DFT results

| compound | symmetry | system | functional | remark | result |
|---|---|---|---|---|---|
| Pt5NiPd4 | P4/mmm | - | PET-OMat-S (machine-learned potential) | without LO-TO splitting | highest optical phonon frequency at Γ 234 cm⁻¹ |
| Co2In | P63/mmc | - | r2SCAN | - | volume 14.4 A^3/atom |
| V5Cr3 | P4/mmm | - | TM | - | near-Fermi-level density of states (DOS, window half-width ≈ 0.2 eV) 1.195 states/eV per atom |
| Cd4ZnSe5 | I-4 | - | HSE06 | - | volume 27.7 A^3/atom |
| Hf6NO | R-3 | 6 GPa | TM | - | near-Fermi-level density of states (DOS, window half-width ≈ 0.2 eV) 0.461 states/eV per atom |
| CH3Cl3Sn | Pnma | - | rVV10 | - | effective mass of electrons 0.67 m_e |
| Cs2UI6 | P-3m1 | - | PBEsol+U | - | net spin moment 0.22 μB/atom |
| Cs2TlAlCl6 | Fm-3m | (111) plane strained biaxially by +1.5% | PBEsol | - | orientationally averaged effective hole mass (harmonic average) 1.219 m_e; strain energy 0.834 meV atom⁻¹; mean biaxial stress (tension positive) 0.342 GPa |